## cadmium metastannate in R3̄c, no. 167
LAK results
direction-averaged hole mass mh (harmonic mean): 2.167 m0
50th-percentile optical transition energy: 9.165 eV

## SnCd3S4 in Pm
mBJ results
direction-averaged hole mass mh (harmonic mean): 1.064 m0
50th-percentile optical transition energy: 5.910 eV

## MnPbF6 in P-1, on the lattice of MnSnF6
HSEsol results
direction-averaged hole mass mh (harmonic mean): 1.295 m0
maximum local spin moment: 2.637 μB

## Mg1 Mo2 O8 Zn1 in P2, no. 3, applied [010]–[001] shear of +2.25%
mBJ results
remark: doubtful: the differences between the cells may be largely numerical noise or rounding
direction-averaged hole mass mh (harmonic mean): 2.901 m0